DFT results

HISS predicts that V_O in a-In-W-Zn-O (In:W:Zn = 3:1:2) (24 electron-trapping sites sampled, Fermi level at the CBM) (remark: a learned potential made the glass; not checked against measurements; single trapped electrons weren't searched, and may be lower in hybrids) has a share of sites whose stable charge is 0 of 92 %, a share of sites whose stable charge is +2 of 4 % and a share of sites whose stable charge is +1 of 4 %.

PBE0-D3(BJ)//ωB97X-D3(BJ) predicts that the gas-phase allyl–chloride exchange CpMo(CO)2(allyl) + BCl3 → CpMo(CO)2Cl + BCl2CH2CHCH2 (remark: not checked against measurements) has a transition-state enthalpy at 298 K (relative to the separated reactants, singlet path, step 2 of 2) of 40.4 kJ/mol.

LAK on r²SCAN geometries gives a Zn atom (bonded to 5 O; 3.12 Å from the defect) at an O vacancy (charge 0; the missing O was bonded to 4 Zn; nearest metals Zn at 1.6 Å, Zn at 1.7 Å, Zn at 1.9 Å, Zn at 2.4 Å and Zn at 3.1 Å) in non-crystalline Ga-Zn oxide of metal composition Ga:Zn = 1:5 (remark: such values missed their lab check; a learned potential made the glass) a quadrupole coupling C_Q of ⁶⁷Zn of -15.0 MHz.

r²SCAN+rVV10 gives a shorted MIM capacitor with a wurtzite AlN(0001) dielectric and Pt(111) electrodes (8 cation planes thick, fcc Pt strained to fit the film, single domain, with 1/3 F added for each outermost cation at its top interface) (remark: not checked against measurements; an electrode reconstructed; an interface reacted) a difference between the polarities in the two interfaces' mean electron barrier (polarized up minus down) of -0.14 eV, an energy difference between the polarities (polarized up minus down) of -0.28 J/m² and a voltage on the top electrode that makes both polarities equally stable (to first order) of 0.10 V.

r2SCAN meta-GGA predicts that silicon(IV) oxide (SiO2) (P4_2/mnm) (rutile-type, pulled along [001] with all other stress components at zero) has a distance between the Si-O neighbours that the load stretches most (at 0% tensile strain) of 1.760 Å, a distance between the Si-O neighbours that the load stretches most (at 1% tensile strain) of 1.769 Å, a distance between the Si-O neighbours that the load stretches most (at 2.5% tensile strain) of 1.783 Å, a distance between the Si-O neighbours that the load stretches most (at 5% tensile strain) of 1.808 Å, a distance between the Si-O neighbours that the load stretches most (at 7.5% tensile strain) of 1.832 Å and a distance between the Si-O neighbours that the load stretches most (at 10% tensile strain) of 1.858 Å.

r²SCAN+rVV10 predicts that a single Co adatom on Ta(110) with Zn in a quarter of its top layer (remark: functionals disagree on its spin; the added element's arrangement is assumed) has an energy change on exchange with a surface atom of -0.781 eV.

ωB97X-D3(BJ) predicts that the reactant-side complex (gas-phase protolysis, Si(CH3)4 + HI → SiI(CH3)3 + CH4) (2S+1 = 1) has a Si-C distance (bond that the reaction breaks) of 1.88 Å, a Si-C Mayer bond order (bond that the reaction breaks) of 1.11, a H-I distance (bond that the reaction breaks) of 1.61 Å, a H-I Mayer bond order (bond that the reaction breaks) of 0.97, a Si-I distance (bond that the reaction forms) of 4.77 Å and a Si-I Mayer bond order (bond that the reaction forms) of 0.00.

r²SCAN+rVV10//rev-vdW-DF2 predicts that the decomposition of Si3H8* to SiH3SiH2SiH2* + H* over silicon-terminated Mo3Si(110) with preadsorbed chlorine (8.9 atoms/nm²) (1.35 nm² surface supercell) (remark: the same calculation in rev-vdW-DF2 missed its lab check on clean surfaces' barriers; the barrier may be too high, as the path starts above the reactants' lowest state; the saddle has no imaginary mode on a rigid slab; the layer rearranges into a higher form than its reference, and a lower one may exist; the barrier may be too low, as DFT didn't follow the whole path; it binds differently on the clean surface) has an energy of the transition state less that on the clean surface, both relative to the gas of 3.26 eV.

DD-RSH-CAM predicts that Nb on Pb's site in Pb2ZrTiO6 (R3m) (on the 3a site with 9 O neighbours at a mean 2.77 Å) has a distance from the Nb atom to its nearest neighbour, O (charge +3) of 1.87 Å, a displacement of the Nb atom from the lattice site (charge +3) of 0.81 Å, a distance from the Nb atom to its nearest neighbour, O (charge +2) of 1.95 Å, a displacement of the Nb atom from the lattice site (charge +2) of 0.98 Å, a distance from the Nb atom to its nearest neighbour, O (charge +1) of 2.05 Å and a displacement of the Nb atom from the lattice site (charge +1) of 0.89 Å.

r²SCAN on PBEsol geometries gives Os on Mo's site at the ⟨100⟩ edge dislocation in Mo (Im-3m) (Burgers vector ⟨100⟩, line along ⟨011⟩, glide plane (011), one defect per 8.9 Å of line) (remark: this method missed its lab check in other metals) a binding energy to the dislocation (positive if they attract) of 1.13 eV.

r2SCAN meta-GGA gives interstitial H next to interstitial H in HfO2 (Pca21) (charge -2, C1 symmetry) a bond length H-Hf (the shortest at the defect, 96-site cell, one k-point) of 1.898 Å, a mean distance from H to 2 Hf neighbours (for the defect's H with the longer distance to its nearest Hf, 96-site cell, one k-point) of 1.967 Å and a net spin moment of 0 μB.

HISS + one-dimensional multiphonon theory with HSE06 coupling predicts that B on Si's site next to Te on Si's site in diamond cubic Si (Fd-3m) (net spin 0 μB at charge +1 and 1 μB at charge 0) (remark: depends on the cell's size; from an extrapolated curve; other routes probably dominate; such values missed their lab check badly, and real capture can be far faster) has a direct multiphonon capture cross-section at 300 K (electron capture at charge +1) of 2.4e-14 cm².

ωB97X-D3(BJ) predicts that the homogeneous gas reaction in which Mo(CH2CHCH2)4 and SiH2Cl2 swap ligands to yield Mo(CH2CHCH2)3Cl and SiH2ClCH2CHCH2 has a reaction entropy at 298 K and 1 bar of 67.0 J/(mol K) and a zero-point contribution to the reaction enthalpy of -10.0 kJ/mol.

r2SCAN meta-GGA predicts that a Ga atom (bonded to 4 O; 3.43 Å from the defect) at an O vacancy (charge +2; the missing O was bonded to 4 In; nearest metals In at 2.3 Å, In at 2.4 Å, In at 2.4 Å, Zn at 2.8 Å and In at 3.3 Å) in amorphous multicomponent oxide with In, Ga and Zn cations in a mole ratio of 1:1:2 (remark: not checked against measurements; a learned potential made the glass; includes a lasting rearrangement of the glass; without the cell's charged background, about 0.2 eV higher per unit of positive charge; with the core hole its sign may differ) has an initial-state Ga 1s binding-energy shift (relative to its element's mean in the defect-free film) of -0.07 eV and an initial-state Ga 1s binding-energy shift (relative to the same atom without the defect) of 0.11 eV.

transition-state theory on HSE06-D3(BJ)//r²SCAN+rVV10 gives the etch step *OH + *OH → *O + H2O(g) (H2O forming from OH and a neighbouring OH; once the site has reacted with 2 HCl) on bare bixbyite In2O3(111) (1.78 nm² cell) (remark: not checked against measurements; the initial surface may have a lower form; the products lie above the transition state) a log10 of the rate constant of crossing the barrier in s⁻¹ (25 °C) of -11.4, a log10 of the rate constant of crossing the barrier in s⁻¹ (250 °C) of -0.9 and a log10 of the rate constant of crossing the barrier in s⁻¹ (600 °C) of 4.7.

HSE06 hybrid DFT gives a Pb_{B} center in Al7BN8 (Cm) (alloy with an ordered atomic arrangement) (remark: a charge may not be stable; this method missed its lab check on levels) a zero phonon line (hole capture at charge 0) of 2.80 eV, a relaxation energy (hole capture at charge 0) of 0.93 eV, a mean phonon energy (hole capture at charge 0) of 72 meV, a lower bound on the Huang Rhys factor (hole capture at charge 0) of 12.9, a classical barrier to nonradiative capture (hole capture at charge 0) of 0.95 eV and an emission peak if radiative (hole capture at charge 0) of 1.87 eV.

r2SCAN meta-GGA gives an O atom (bonded to 3 In; 3.53 Å from the defect) at an O vacancy (charge 0; the missing O was bonded to 2 In, 1 Ga and 1 Zn; nearest metals Zn at 1.5 Å, Ga at 1.6 Å, In at 2.7 Å, In at 2.7 Å and Zn at 3.2 Å) in amorphous In-Ga-Zn oxide (In:Ga:Zn = 2:1:2) (remark: such values missed their lab check; a learned potential made the glass) a quadrupole coupling C_Q of ¹⁷O of 3.95 MHz and a field-gradient asymmetry η of 0.24.

HSE06 hybrid DFT predicts that Al replacing Zr near the interface of an amorphous ZrO2 layer on amorphous Al2O3 (within a-ZrO2, 2.7 Å beyond interface 1, first shell of 8 O) (remark: one site in one model; this method missed its lab check) has an isotropic O-17 hyperfine coupling of the atom with the most spin (charge state 0) of -50.5 MHz.

r²SCAN+rVV10//rev-vdW-DF2 gives SiHI2* dissociation to SiHI* + I* on the Ru/Si termination of CsCl-type RuSi(110), Si-precovered at 14.4 nm⁻² (0.97 nm² surface supercell) (remark: the same calculation in rev-vdW-DF2 missed its lab check on clean surfaces' barriers) an activation barrier from the adsorbed reactant of 0.28 eV and an energy of the transition state less that on the clean surface, both relative to the gas of 1.32 eV.

optB88-vdW//rev-vdW-DF2 predicts that HCOOH* dissociation into HCO* and OH* on Ir(111) with 2.9 preadsorbed CH2CHCH2 per nm² (1.03 nm² surface supercell) (remark: the same calculation in rev-vdW-DF2 missed its lab check on clean surfaces' barriers; any barrier to entering the layer is left out) has an energy of the transition state relative to the gas-phase reactant of -0.29 eV.

HSE06 hybrid DFT gives a Mo_{Ga} center in beta-gallium sesquioxide (charge +1, spin 1, on the Ga site with 6 O at a mean 2.00 Å, about C1 symmetry, nucleus: Ga with 4 O at 1.82 to 1.87 Å, 3.36 Å from the atom with the most spin) a quadrupole coupling eQVzz/h of ⁶⁹Ga of 19.7 MHz, a field-gradient asymmetry η of 0.10, a net spin on the atom (in its Voronoi cell) of 0.006 electrons, a net s spin on the atom (in its PAW sphere) of 0.004 electrons, a net p spin on the atom (in its PAW sphere) of 0.004 electrons and a net d spin on the atom (in its PAW sphere) of 0.001 electrons.

rev-vdW-DF2 predicts that the band of the umbrella of CH3 bonded to N (one mode per cell) at the reacting site after the step NMe2* → MeN=CH2* + H* (earlier: NMe2 is adsorbed alone) on adsorbate-free Ru(0001) (1.0 nm² supercell) (remark: not checked against measurements; the product may have lower forms) has an infrared intensity (per cell, field normal to the surface) of 0.0 km/mol.

HSE06 hybrid DFT predicts that a Si_{i} center in 3C-carborundum (F-43m) (3C polytype, charge +3, spin 1/2, about C3v symmetry, nucleus: Si with 4 C at 1.81 to 2.01 Å and 1 Si at 2.40 Å, 2.4 Å from the atom with the most spin, mean of 3 alike) (remark: the cell is far too small for this state) has a net spin on the atom (in its Voronoi cell) of 0.027 electrons, a net s spin on the atom (in its PAW sphere) of 0.001 electrons, a net p spin on the atom (in its PAW sphere) of 0.008 electrons and a net d spin on the atom (in its PAW sphere) of 0.002 electrons.

HSE06 hybrid DFT predicts that an O vacancy near the interface of amorphous La2O3 on amorphous HfO2 (3.2 Å into the amorphous HfO2 from interface 1, at a site bonded to 4 Hf) (remark: one site in one model; the glass itself may hold the carrier; the defect moves or rebonds away from this site; not converged with the cell's size; a lower structure may be missing; this method missed its lab check; includes rebonding) has a mass-weighted displacement ΔQ between the charge states (+2/0) of 15.7 amu^½ Å.